{"formula": "hexagonal chromium disilicide", "case": "uniaxial [0001] strain of +1%", "xc": "PBEsol", "lattice constant a [Å]": 4.357, "lattice constant c [Å]": 6.379, "density [g/cm³]": 5.137, "mean distance to the nearest neighbour [Å]": 2.470, "shortest distance from Cr to its first shell of neighbours [Å]": 2.471, "longest distance from Cr to its first shell of neighbours [Å]": 2.518, "experiment": "unstrained CrSi2 (C40, P6222): density = 4910 kg/m³; unstrained CrSi2 (hexagonal, P6222): a = 4.422, c = 6.351 Å"}
{"formula": "orthorhombic Ca₂CsKSb₂", "sg": "#47", "xc": "PET-MAD-S 1.6 (machine-learned potential)", "volume [Å³/atom]": 45.7}